First-principles data

Crystal	Case	Method	Remark	ΔBE(Al 2p3/2) vs. the substrate peak [eV]
bare α-Al2O3 (0001) substrate	surface Al atom (bonded to 5 O; 1.2 Å below the adsorbate-free surface's top heavy atom) beside reacted SiI4 (split into I3Si (on Al and O) and I (on Al)), coverage 0.73 per nm²	HSE06 ΔSCF on r²SCAN+rVV10 geometries	its lab check passed, but had no case like this; other products may be lower	-0.15